trigonal BaCu<sub>2</sub>Sr (P-3m1, trigonal)
functional: r2SCAN+rVV10
layer strain when freed: -0.4 %
layer spacing in the crystal: 8.01 Å
shortest contact between layers: 4.48 Å

Ti2CBi (Pmmn)
functional: r2SCAN+rVV10
layer strain when freed: 0.0 %
layer spacing in the crystal: 10.63 Å
shortest contact between layers: 4.09 Å

monoclinic Sn<sub>3</sub>Te<sub>4</sub> (C2/m, monoclinic)
functional: r2SCAN+rVV10
layer strain when freed: -0.2 %
layer spacing in the crystal: 14.02 Å
shortest contact between layers: 3.86 Å

monoclinic In<sub>4</sub>P<sub>6</sub>S<sub>18</sub> (P2<sub>1</sub>/c, monoclinic)
functional: r2SCAN+rVV10
layer strain when freed: 0.0 %
layer spacing in the crystal: 6.54 Å
shortest contact between layers: 3.72 Å

trigonal Pt<sub>2</sub>RhTe<sub>6</sub> (P-31m, trigonal)
functional: r2SCAN+rVV10
layer strain when freed: -3.4 %
layer spacing in the crystal: 5.29 Å
shortest contact between layers: 3.46 Å

rhombohedral Ca<sub>2</sub>PdSi (R3m, rhombohedral)
functional: r2SCAN+rVV10
layer strain when freed: 2.4 %
layer spacing in the crystal: 7.49 Å
shortest contact between layers: 4.41 Å

monoclinic SSe<sub>2</sub>Zr (P2<sub>1</sub>/m, monoclinic)
functional: r2SCAN+rVV10
layer strain when freed: 0.0 %
layer spacing in the crystal: 9.22 Å
shortest contact between layers: 3.82 Å

orthorhombic IrPtSr<sub>6</sub> (Amm2, orthorhombic)
functional: r2SCAN+rVV10
layer strain when freed: 0.0 %
layer spacing in the crystal: 6.94 Å
shortest contact between layers: 4.32 Å

hexagonal BaCu (P6<sub>3</sub>/mmc, hexagonal)
functional: r2SCAN+rVV10
layer strain when freed: -0.4 %
layer spacing in the crystal: 8.21 Å
shortest contact between layers: 4.83 Å

rhombohedral O<sub>6</sub>SbSe<sub>2</sub> (R3, rhombohedral)
functional: r2SCAN+rVV10
layer strain when freed: -0.4 %
layer spacing in the crystal: 6.24 Å
shortest contact between layers: 3.35 Å

rhombohedral GeSb<sub>2</sub>Te<sub>4</sub> (R3m, rhombohedral)
functional: r2SCAN+rVV10
layer strain when freed: -0.6 %
layer spacing in the crystal: 13.98 Å
shortest contact between layers: 3.86 Å

monoclinic Ba<sub>6</sub>P<sub>2</sub>Pt (C2/m, monoclinic)
functional: r2SCAN+rVV10
layer strain when freed: 0.9 %
layer spacing in the crystal: 7.82 Å
shortest contact between layers: 5.14 Å